First-principles data

We ran PBE+D3(BJ) on Na₂Cd₃Te₄ (space group P-43m) and found that its directionally averaged hole effective mass (harmonic mean) is 0.271 m_0.
We ran HSE on hexagonal diamond Si (space group P6₃/mmc) and found that its theoretical lowest direct bandgap is 1.726 eV. Measurements on Si (Fd-3m) find a smallest direct gap of 3.3 eV (approximate direct optical transition threshold).
When scheelite-type KTcO₄ (under 3 GPa) is calculated with r²SCAN, the lowest optical phonon frequency at Γ (imaginary shown as negative) is 77.27 1/cm.
We ran DFT-LDA on LiVNBr (space group P-6m2) (under 6 GPa) and found that its DOS within ~0.2 eV of EF is 0.541 states/eV per atom, its spin polarisation of the electronic states near the Fermi level is -17.63 % and its largest single-site spin moment (m_max) is 0.673 μ_B.
We ran GW (G0W0@PBE) on cubic GeTe (remark: doubtful: the step to a band edge, which was taken from another method's bands, may not hold here) and found that its theoretical bandgap energy is 0.28 eV. As measured, GeTe (amorphous) has an optical gap of 0.7 eV (298 K, Tauc gap).
When Ir₂AgCuAl₁₂ (space group P3m1) (under 10 GPa) is calculated with vdW-DF-C09, the DOS within ~0.4 eV of EF is 0.338 states/eV per atom.
We ran r²SCAN on TiGe2O6 (space group C222) and found that its average volume per atom is 17.9 Å³/atom.
When LuCu₆Al₆ (space group Immm) (biaxially strained by +0.8% in the (001) plane) is calculated with PET-OMat-S (machine-learned potential), the average volume per atom is 14.6 Å³/atom.
We ran AM05 on BaLaNi₂O₆ (space group P4/mmm) and found that its DOS within ~0.2 eV of EF is 0.875 states/eV per atom.
We ran GGA-PBEsol on ordered Ge₁.₅Si₁.₅N₄ (space group Pm) (+1.5% biaxial (001) strain at constant perpendicular cell length) and found that its electron band mass is 0.34 m_0.
When PbZnSe2 (space group R-3m) is calculated with revPBE+D3(BJ) (remark: doubtful), the DOS within ~0.2 eV of EF is 0.047 states/eV per atom.
We ran rVV10 on zinc-blende CdS and found that its theoretical bandgap energy is 0.77 eV. In experiments on CdS (F-43m), the band gap is 2.4 eV (sphalerite).
When HCrO₂ (space group Pmn2₁) is calculated with r2SCAN+rVV10 (remark: not the ground state), the magnetic moment per atom is 0.75 μB per atom.
We ran PBEsol0 on ScInO₃ (space group R32) (biaxially strained by -1.5% in the (0001) plane) and found that its theoretical bandgap energy is 5.15 eV.
We ran r2SCAN+rVV10 on VPtTe₄ (space group P2/m) (under 2 GPa) and found that its theoretical bandgap energy is 0.00 eV.
We ran GGA-PBEsol on MgZnHf₂O₆ (space group R3) and found that its G_VRH is 61.60 GPa, its E_VRH is 163.9 GPa, its elastic modulus C11 is 296.1 GPa, its elastic modulus C12 is 150.9 GPa and its elastic modulus C13 is 90.87 GPa.